Computed values

We ran DFT (r2SCAN) on Ta diffusing by the vacancy mechanism in HfN [Fm-3m, cubic] (on Hf's site, paired with a vacancy of Hf) and found that its net atomic charge of Ta from Bader analysis, lowest-energy state is 1.74 e, its magnetic moment of the tantalum atom in the minimum-energy configuration is 0.0 μ_B, its ΔV_rel (ground state) is -4.8 Å^3 and its d_min(Ta-N) in the lowest-energy configuration is 2.23 Å.
When an unsupported (111) film with a thickness of 0.66 nm, made of Rh [Fm-3m, cubic] (3 atomic layers, with 8 H atoms/nm² adsorbed in an ordered layer on the top face, 300 K, current along [1-21]) is calculated with PBEsol on rescaled r²SCAN geometries (remark: not checked against measurements; functionals differ widely on its moments), the ballistic conductance per unit width is 15.5 G₀/nm, the ballistic electrical conductance divided by cross-section area is 1.84 ×10¹⁵ S/m², the ballistic conductance per unit area normalised by its bulk value is 0.792, the conductivity relative to bulk at the same constant relaxation time is 0.513 and the ballistic conductance normalized to the clean-film value in the same crystallographic direction is 0.893.
We ran a collision-limit estimate on r²SCAN-D4//PBE0-D3(BJ) on the gas-phase reaction Y(OMe)3 → Y(OMe)2 + OMe (remark: not checked against measurements) and found that its log10 of an upper bound on the high-pressure rate constant in s⁻¹ at 200 °C is -30.3, its log10 of an upper bound on the high-pressure rate constant in s⁻¹ at 300 °C is -21.9 and its log10 of an upper bound on the high-pressure rate constant in s⁻¹ at 400 °C is -16.0.
We ran r²SCAN+rVV10 on the TiN/Al0.67Sc0.33N/TiN stack in short circuit ((0001)-oriented wurtzite film, Ti-terminated (111) electrodes) (8 cation planes thick, ordered alloy with zigzag chains of the rarer cation, rock-salt TiN strained to fit the film, single domain, with 1/3 N added for each outermost cation at its top interface, polarized away from the top interface, planes counted from the interface that the polarization points away from) (remark: not checked against measurements; the electrode is strained by up to 5.6%; an interface reacted) and found that its DOS(E_F) of cation plane 1 is 0.027 per eV per cation, its DOS(E_F) of cation plane 2 is 0.0067 per eV per cation, its DOS(E_F) of cation plane 3 is 0.0015 per eV per cation, its DOS(E_F) of cation plane 4 is 0.00021 per eV per cation, its DOS(E_F) of cation plane 5 is 0.00023 per eV per cation and its DOS(E_F) of cation plane 6 is 0.0013 per eV per cation.
When CaNi2Ge2 [I4/mmm, tetragonal] (r2SCAN structure) is calculated with DFT (r2SCAN), the ρλ along the a axis at constant λ is 9.04 ×10⁻¹⁶ Ω m², the ρ₀λ product along c (constant mean free path approximation) is 11.7 ×10⁻¹⁶ Ω m² and the ρ_0λ from the directionally averaged conductivity in the constant-mean-free-path approximation is 9.79 ×10⁻¹⁶ Ω m².
We ran harmonic transition-state theory on optB88-vdW//rev-vdW-DF2 on the reaction CH3F* → CH3* + F* on Al-terminated Al3Ti(110) (remark: the same calculation in rev-vdW-DF2 missed its lab check on barriers) and found that its log10 of the forward rate coefficient in s⁻¹ at 200 °C is 8.5, its log10 of the forward rate coefficient in s⁻¹ at 300 °C is 9.2, its log10 of the forward rate coefficient in s⁻¹ at 400 °C is 9.8, its log10 of the backward rate constant in site⁻¹ s⁻¹ at 300 °C and unit coverages is -8.0 and its log10 of the probability of reaction per surface impingement from the gas at 300 °C is -3.0.
We ran LAK on r²SCAN geometries on an O atom (bonded to 3 Zn; 3.35 Å from the defect) at an O vacancy holding one H (charge +1; as H on metal; the missing O was bonded to 1 In, 1 Ga and 2 Zn; nearest metals Ga at 1.8 Å, Zn at 2.0 Å, Zn at 2.4 Å, In at 2.6 Å and Zn at 3.5 Å) in amorphous In-Ga-Zn oxide (In:Ga:Zn = 2:1:3) (remark: such values missed their lab check; a learned potential made the glass) and found that its ¹⁷O quadrupolar coupling constant C_Q is -2.33 MHz.
We ran rev-vdW-DF2//r²SCAN+rVV10 on the reaction GaCH3(g) → GaCH3* (adsorption of a growth species) on H-covered GaP(001)-2×2 (one H on each dimer, 1.18 nm² cell) (remark: not checked against measurements) and found that its adsorption energy (negative if bound) is -0.79 eV.
We ran harmonic transition-state theory on rev-vdW-DF2 on the reaction Si2Cl6* → 2 SiCl3* on Si-terminated NbSi2(10-12) precovered with 3.9 CH3O per nm² (1.53 nm² cell) (remark: this method missed its lab check on clean surfaces' barriers; the surface itself rearranges; the layer rearranges into a higher form than its reference, and a lower one may exist; only an estimate, as no saddle converged; may be too fast, as any rise to the separated fragments isn't counted) and found that its decadic logarithm of the reactive sticking coefficient at 300 °C in the absence of blocking by the layer is -5.2.
When dissociative electron capture by gaseous IrH(CO)4 to give Ir(CO)4⁻ and atomic hydrogen is calculated with r²SCAN-D4//ωB97X-D3(BJ) (remark: not checked against measurements), the 0 K thermochemical limit for the reaction is -0.02 eV.
We ran B3LYP-D4/C-PCM on the second intermediate in the aqueous cleavage of the Si-O bond of SiF3-OB(OH)2 (a cluster model of borosilicate glass) by HF2⁻ (3 further explicit waters, etchant at 1 mol/L, associative path; at this point: adduct) and found that its r(Si–O_leaving) is 1.723 Å.
When an ordered monolayer of the amine C8H19N (R-NH2 → RNH2*, R = octyl) on (100) face of bare copper (4.51 molecules per nm², 2 per cell) is calculated with r²SCAN+rVV10 on rev-vdW-DF2 geometries (remark: not checked against measurements), the substrate workfunction (WF) before SAM deposition is 4.65 eV.
We ran LAK on r²SCAN geometries on an O atom (bonded to 2 In, 1 Ga and 2 Zn; to 2 In, 1 Ga and 1 Zn without the defect; 3.01 Å from the defect) at interstitial H (charge -1; as a hydroxyl; nearest metals Ga at 2.3 Å, Zn at 2.5 Å, Ga at 2.6 Å, In at 2.8 Å and In at 2.8 Å) in amorphous mixed oxide of indium, gallium and zinc in the atomic proportions 3:2:1 (remark: such values missed their lab check; a learned potential made the glass; metals trap two of the electrons, and in HSE06 such forms are almost never as stable as charge +1; includes a lasting rearrangement of the glass) and found that its ¹⁷O quadrupolar coupling constant C_Q is 3.30 MHz.
We ran r²SCAN with HSE06 band edges on the point defect Ag_Zr in monoclinic ZrO2 [P2_1/c, monoclinic] (remark: less sure for a partly filled d or f shell; a charge may not be stable; the host's gap may be too narrow) and found that its (0/+1) donor level above the valence band is 0.98 eV, its (0/+1) donor level below the conduction band is 4.23 eV, its (-1/0) acceptor level above the valence band is 1.10 eV and its (-1/0) acceptor level below the conduction band is 4.11 eV.
When interstitial H diffusion in θ-TaN [P-6m2, hexagonal] (path: the lowest for long-range travel along one line) is calculated with DFT-PBEsol (remark: a doubtful electronic state; not checked against measurements), the migration barrier at a hydrostatic volumetric strain of -1.5% is 1.524 eV, the migration barrier at a hydrostatic volumetric strain of +1.5% is 1.548 eV, the migration energy at -2% biaxial strain in the (001) plane is 1.319 eV, the migration energy at +2% biaxial strain in the (001) plane is 1.706 eV, the migration energy at -1% strain under uniaxial stress along [100], most favorable orientation is 1.486 eV and the migration energy at +1% strain under uniaxial stress along [100], most favorable orientation is 1.537 eV.
We ran rev-vdW-DF2 on CH3Cl adsorbed on the Si/Ti-terminated Ti5Si3(0001) surface (remark: the program warned about an electronic state; some starts fell apart, so it may be short-lived) and found that its nearest surface Ti distance from adsorbate Cl is 2.54 Å, its d_C–H of the adsorbed species is 1.09 Å and its d_C–Cl of the adsorbed species is 1.82 Å.
We ran scalar-relativistic MP2 on an isolated pair of neutral Zn and Ru atoms (lowest electronic state found, head-on collision, by centre-of-mass energy) (remark: not checked against measurements) and found that its classical turning point at 1 eV is 1.903 Å, its classical turning point at 3 eV is 1.773 Å, its classical turning point at 10 eV is 1.563 Å, its classical turning point at 30 eV is 1.325 Å, its classical turning point at 100 eV is 1.061 Å and its classical turning point at 300 eV is 0.829 Å.
When a Si atom (bonded to N and 3 C) of intact adsorbed SiMe3(NMe2) on amorphous HfO2 with 6.7 F atoms/nm² (coverage 0.84 per nm²) is calculated with r²SCAN+rVV10 (remark: one small patch, and a learned potential made the glass; the surface is metastable, as it has a lower form), the internuclear distance of the silicon-nitrogen bond is 1.82 Å, the minimum Si–C bond length is 1.86 Å, the distance from Si to its farthest bonded C neighbor is 1.87 Å and the height along the surface normal, measured from the adsorbate-free slab's topmost heavy atom is 0.1 Å.
We ran r²SCAN-D4//ωB97X-D3(BJ) on the gas-phase dissociative ionization e⁻ + SiMe3(iPr) → SiMe3⁺ + iPr + 2 e⁻ (remark: not checked against measurements) and found that its 0 K thermochemical limit for the reaction is 9.52 eV.
We ran transition-state theory on optB88-vdW//r²SCAN+rVV10 (no better than guessing on published processes) on the initial uptake of HfCl4 after the inhibitor butylphosphonic acid (100 Pa; a layer with a one-molecule gap in each cell wherever it stays) on bare Mo(110) versus amorphous SiO2 with 4.1 OH per nm² (precursor at 10 Pa) (remark: r2SCAN+rVV10 missed its lab check on sticking probabilities; first steps on ideal surfaces, not a film's selectivity; one patch of a glass that a learned potential made; the limits are for a further step that takes 1 s or no time; the slab has a lower form; this approach missed its lab check on selectivity; uptake on Mo(110) is rough; uptake on SiO2 may be too high) and found that its lower bound on log10 of the ratio of uptake rates, Mo(110) to SiO2, at 150 °C is -27.5, its lower bound on log10 of the ratio of uptake rates, Mo(110) to SiO2, at 250 °C is -23.0, its upper bound on log10 of the uptake-rate ratio, Mo(110) to SiO2, at 150 °C is -22.2 and its upper bound on log10 of the uptake-rate ratio, Mo(110) to SiO2, at 250 °C is -18.8.
We ran B2GP-PLYP-D3(BJ)//ωB97X-D3(BJ) on gaseous SiHBrI (name: bromoiodosilyl radical) (remark: not checked against measurements) and found that its IE_v is 8.34 eV, its VEA is 1.69 eV, its adiabatic electron affinity EA_ad is 2.59 eV and its vertical photodetachment energy of the anion is 3.19 eV.
We ran ωB97M-V/SMD//B3LYP-D4 with no outer waters on the aqueous conversion of [La(HO2)(H2O)7]²⁺ (distorted capped square antiprismatic, singlet, ligand bound by 1 O and 1 OH, protonated at coordinated O) to [La(HO2)(H2O)5]²⁺ (capped trigonal prismatic, singlet, ligand bound by 1 O and 1 OH, protonated at coordinated O) (balanced by liquid water; ligand, in any protonation state: peroxide) (remark: not checked against measurements) and found that its standard Gibbs free energy change at 25 °C is 7.9 kJ/mol.
When Pca2₁ HfO2 with Y on 6.25% and Ta on 6.25% of the cation sites (stress-free, one quasi-random Hf28Y2Ta2O64 cell, single domain, axis 1 the long one and 3 along the polarization as counted from fluorite) is calculated with DFT (r2SCAN) (remark: not checked against measurements), the elastic tensor component C44 is 94 GPa, the elastic tensor component C55 is 89 GPa and the elastic tensor component C66 is 131 GPa.
When an O atom (bonded to 2 In and 1 Ga; 2.85 Å from the defect) at an O vacancy (charge +2; the missing O was bonded to 2 In and 1 Ga; nearest metals In at 2.2 Å, In at 2.4 Å, Ga at 2.8 Å, Ga at 3.1 Å and Ga at 3.4 Å) in non-crystalline In-Ga oxide of metal composition In:Ga = 1:1 is calculated with DFT (r2SCAN) (remark: not checked against measurements; a learned potential made the glass; includes a lasting rearrangement of the glass; without the cell's charged background, about 0.2 eV higher per unit of positive charge; with the core hole its sign may differ), the initial-state oxygen 1s core-electron binding energy minus its mean value in the film without defects is -0.09 eV and the initial-state ΔBE(O 1s) vs. the same atom without the defect is 0.20 eV.
When tetragonal (P42/nmc) ZrO2 with Ti on 6.25% of the cation sites (clamped to the polar phase's (001) plane at +1% biaxial strain, in its own lowest orientation, one quasi-random Zr30Ti2O64 cell) is calculated with r²SCAN+rVV10 (remark: not checked against measurements; the tetragonal cell is distorted, and is tetragonal only on average), the one third of the trace of the optical dielectric tensor is 5.08.
When an isolated pair of neutral F and Pt atoms (lowest electronic state found, relative to the separate atoms) is calculated with scalar-relativistic r²SCAN (remark: not checked against measurements), the E_int at R = 0.25 Å is 6741.8 eV, the E_int at R = 0.3 Å is 4334.2 eV, the E_int at R = 0.35 Å is 2893.5 eV, the E_int at R = 0.4 Å is 2009.8 eV, the E_int at R = 0.45 Å is 1437.9 eV and the E_int at R = 0.5 Å is 1045.4 eV.
We ran DD-RSH-CAM on the point defect Cl_i in greenockite (CdS) (remark: a lower state may be missing; this method missed its lab check) and found that its (-1/+1) transition level above the valence band is 1.46 eV and its (-1/+1) transition level below the conduction band is 1.35 eV.
We ran ωB97M-V//PBE0-D3(BJ) on the gas-phase reaction [Ge(NEtMe)2]2 → 2 Ge(NEtMe)2 (remark: not checked against measurements) and found that its enthalpy of dissociation at 298 K is 77.2 kJ/mol, its reaction Gibbs energy, Δ_rG, at T = 298 K and p = 1 bar is 16 kJ/mol, its reaction Gibbs energy, Δ_rG, at T = 500 K and p = 1 bar is -26 kJ/mol and its reaction Gibbs energy, Δ_rG, at T = 700 K and p = 1 bar is -67 kJ/mol.
When the band of the free N-H stretch of hydrogen-bonded NH2 bonded to Hf and Si (one mode per cell) at the reacting site after the step N-H* + Hf(OMe)4 → N-Hf(OMe)3* + MeOH on (0001) face of beta-Si3N4 carrying 6.0 NH2 sites and 6.0 NH sites per nm² (1.5 nm² cell) is calculated with DFT-PBEsol (remark: not checked against measurements; the product may have lower forms), the absolute IR intensity A per cell (E-field perpendicular to the surface) is 0.1 km/mol.
When CH3CCHCCH adsorbed on the Ni/Si-terminated NiSi(111) surface is calculated with rev-vdW-DF2, the nearest surface Si distance from adsorbate C is 1.87 Å, the nearest surface Ni distance from adsorbate C is 2.09 Å and the d_max(C-C) within the adsorbate is 1.50 Å.
We ran transition-state theory on rev-vdW-DF2//r²SCAN+rVV10 on Mo(CO)6 adsorbed on a full inhibitor layer of N,N-dimethylaniline (bound by PhNMe2 → C8H10N* + ½ H2; 2.0 per nm²), less one molecule per cell, on bare W(110) (1.48 nm² cell, gas at 10 Pa) (remark: not checked against measurements; the adsorbed molecule has taken so much charge that it has all but reacted; with estimated vibrations) and found that its lg θ_eq for molecular adsorption at 250 °C, with no reactions considered is 0.0.
We ran r²SCAN+rVV10 on one Cr atom on suspended single-layer 1H-WS2 with two vertically aligned S vacancies, one per face (where it lands) and found that its net atomic charge of Cr from Bader analysis is 0.75 e, its Hirshfeld spin population of Cr, N↑ − N↓ is 4.14 μ_B, its total magnetisation is 4 μ_B and its distance of closest approach between Cr and W atoms is 2.73 Å.